Task: estimate the DFT (PBEsol) result for a nanosheet of ordered SnS0.5Se0.5.
Answer: valence band maximum below the vacuum level 4.54 eV

Q: What does DFT (PBE) give for TaNiAl2 (space group I-4m2) (-4.5% axial strain in the [001] direction)?
A: The atomic volume is 14.6 Å³ per atom.

Task: estimate the DFT (PBEsol) result for ordered ZnSe0.75Te0.25 (space group P3m1).
Answer: electron effective mass m* 0.09 mₑ

Task: estimate the DFT (PBEsol) result for Sc2InGaO6 (space group R3) (-2.4% uniaxial strain along [11-20]).
Answer: electron effective mass m* 0.38 mₑ